Simulation summary

We ran harmonic transition-state theory on optB88-vdW//rev-vdW-DF2 on the reaction MoH2(EtCp)2* → MoH2(cyclo[C(CH2CH2)CHCHCHCH])(EtCp)* + H* on Mo(110) precovered with 9.1 H per nm² (lateral cell area: 1.75 nm²) (remark: the same calculation in rev-vdW-DF2 missed its lab check on clean surfaces' barriers; an adsorbate's ring lies on the surface, and has nearly left its metal; may be too fast, as any rise to the separated fragments isn't counted) and found that its log10(k_1/s⁻¹), forward step, T = 200 °C is 2.4, its log10(k_1/s⁻¹), forward step, T = 300 °C is 4.0 and its log10(k_1/s⁻¹), forward step, T = 400 °C is 5.2.
We ran HSE06 on molybdenum replacing silicon in 4H-SiC (4H polytype, charge 0, spin 1, on the quasi-cubic site of Si, about C3v symmetry, nucleus: C with 4 Si at 1.88 to 1.89 Å, 4.86 Å from the atom with the most spin, mean of 3 alike) and found that its ¹³C hyperfine tensor eigenvalue with the smallest absolute value is 1.08 MHz, its ¹³C hyperfine principal value A_2 (intermediate in magnitude) is 1.11 MHz, its largest-magnitude principal value of the ¹³C hyperfine tensor is 2.05 MHz and its core polarisation term of the ¹³C isotropic HFCC is -0.14 MHz.
We ran r²SCAN+rVV10//rev-vdW-DF2 on gaseous InC6H13O3 in the saturated vapor over solid In2(C4H7O3)2(Me)4 (C4H7O3 has SMILES COC(=O)C(C)[O-]) (molecular crystal, space group P1, 1 formula unit per primitive cell) (remark: the same calculation in rev-vdW-DF2 missed its lab check on differences between like compounds; melting and decomposition are ignored; a very soft mode may overstate the entropy and pressure) and found that its y_i at T_sat(1 Torr) is 1e-05.
We ran LC-ωPBE-D3(BJ)/SMD//B3LYP-D4 on the rupture of the Si–N linkage of Si(NH2)(OH)2–NHSiH3 (a molecular model of silicon nitride) by H3PO4 and H3O⁺ acting together in water (microsolvated by 3 additional H2O, c(preassociated etchant) = 1 mol/L, associative path) (remark: this method missed its lab check) and found that its Gibbs energy change ΔG for forming the prereaction complex from the separated reactants at 25 °C is -32.1 kJ/mol, its G_rel of the 1st TS (forming Si–O bond, 25 °C, zero at separated reactants) is -14.0 kJ/mol, its free-energy difference at 25 °C (first intermediate, an adduct, minus separated reactants) is -41.5 kJ/mol, its free energy of the hydrogen-transfer transition state TS2 with respect to the isolated reactants at 25 °C is -29.1 kJ/mol, its Gibbs free energy of the second intermediate (adduct) relative to the separated reactants at 25 °C is -55.5 kJ/mol and its TS3 free energy vs. free reactants (Si-N bond rupture, 25 °C) is -34.6 kJ/mol.